Simulation summary

Q: What does OFR2 give for a zirconium dopant on a titanium site (next to 5 C and 1 N) in TiHfCN [P4mm] (site fraction 1/12) (remark: doubtful: it includes the strain energy of another functional's geometry)?
A: The substitution energy is 0.03 eV.

Q: What does DFT (r2SCAN) give for an aluminum dopant on a zinc site in Ca3ZnO [R-3m] (site fraction 1/7)?
A: The substitution energy is -0.38 eV.

Task: estimate the DFT (r2SCAN) result for an indium dopant on a gallium site in Ga2SiS [I-42d] (site fraction 1/20).
Answer: substitution energy 0.26 eV

Task: estimate the OFR2 result for a bismuth dopant on a copper site in LaCuO3 [R-3c] (site fraction 1/8) (remark: doubtful: it includes the strain energy of another functional's geometry).
Answer: substitution energy 0.09 eV

Q: What does BEEF-vdW give for a zirconium dopant on a scandium site in ScNb2Al [P4/mmm] (site fraction 1/8) (remark: doubtful: it includes the strain energy of another functional's geometry)?
A: The substitution energy is -0.09 eV.

Task: estimate the DFT-PBEsol result for Hg substituting for Cd in double perovskite Ba2CdWO6 [Fm-3m] (1 in 4).
Answer: substitution energy 2.23 eV

Task: estimate the DFT (r2SCAN) result for a potassium dopant on a barium site in BaPdAuGe2 [Cmme] (site fraction 1/6).
Answer: substitution energy 1.83 eV

Task: estimate the hybrid DFT (HSE06) result for a cadmium dopant on a magnesium site (13-fold site) in magnesium silicide [Pnma] (site fraction 1/32) (remark: doubtful: it includes the strain energy of another functional's geometry).
Answer: substitution energy 0.67 eV

Task: estimate the mBEEF result for a zinc dopant on a tin site in rutile tin dioxide [P42/mnm] (site fraction 1/8) (remark: doubtful: it includes the strain energy of another functional's geometry).
Answer: substitution energy 5.20 eV

Task: estimate the PET-OMat-S (machine-learned potential) result for Ga substituting for Si in Ti2RhSi2 [P4/mbm] (1 in 12).
Answer: substitution energy 0.92 eV

Task: estimate the DFT (r2SCAN) result for Te substituting for Cl in K2MgCl2I2 [I4/mmm] (1 in 10).
Answer: substitution energy 3.56 eV

Task: estimate the hybrid DFT (HSE06) result for Li substituting for Pt in K3PtH5 [P4/mbm] (1 in 4) (remark: doubtful: it includes the strain energy of another functional's geometry).
Answer: substitution energy 4.00 eV

Q: What does DFT-PBEsol give for Pd substituting for Ir (14-fold site) in Mg2Ir5ZnB2 [P4/mbm] (1 in 20) (remark: doubtful)?
A: The substitution energy is -0.38 eV.

Q: What does optB88-vdW give for a lead dopant on a tantalum site in Ta2WMo2Si3 [C2/c] (site fraction 1/8) (remark: doubtful: it includes the strain energy of another functional's geometry)?
A: The substitution energy is 5.09 eV.

Task: estimate the DFT (r2SCAN) result for a lead dopant on a bismuth site in ScBi2AlO6 [P21/c] (site fraction 1/8).
Answer: substitution energy 0.92 eV

Task: estimate the DFT (r2SCAN) result for Zr substituting for Ba in BaCuSn [P4/nmm] (1 in 8).
Answer: substitution energy 0.66 eV

Task: estimate the r²SCAN+rVV10 result for Se substituting for Sb (site 4 of 5) in In7PAsSb5 [P1] (1 in 10) (remark: doubtful).
Answer: substitution energy -0.27 eV

Q: What does DFT-PBEsol give for a rhenium dopant on an indium site in cubic indium nitride (site fraction 1/16)?
A: The substitution energy is 1.87 eV.

Task: estimate the MS-B86bl result for a selenium dopant on a sulfur site in ordered Cd0.8Hg0.2S0.2Te0.8 [R3m] (site fraction 1/4) (remark: doubtful: it includes the strain energy of another functional's geometry).
Answer: substitution energy -0.20 eV

Task: estimate the DFT (r2SCAN) result for an arsenic dopant on a tellurium site (site 1 of 3) in MgCd5Te6 [P-4m2] (site fraction 1/12).
Answer: substitution energy 1.72 eV

Task: estimate the hybrid DFT (HSE06) result for Bi substituting for Sn in La3Y2Sn3 [P63/mcm] (1 in 12) (remark: doubtful: it includes the strain energy of another functional's geometry).
Answer: substitution energy -0.33 eV

Q: What does DFT (LDA) give for S substituting for Sb (site 1 of 6) in In3Ga4AsSb6 [Cm] (1 in 18) (remark: doubtful: it includes the strain energy of another functional's geometry)?
A: The substitution energy is -0.84 eV.

Task: estimate the r²SCAN+D3(BJ)-ATM result for In substituting for Cd (site 2 of 2) in BeCd3O4 [Pmn21] (1 in 12).
Answer: substitution energy -0.84 eV

Task: estimate the SG4 result for a sulfur dopant on a phosphorus site in PdWP2 [P63/mmc] (site fraction 1/16).
Answer: substitution energy 0.13 eV